We ran evGW@r2SCAN on Ga1 In3 S1 Se1 Te2 (space group No. 8) and found that its calculated band gap is 1.5 eV.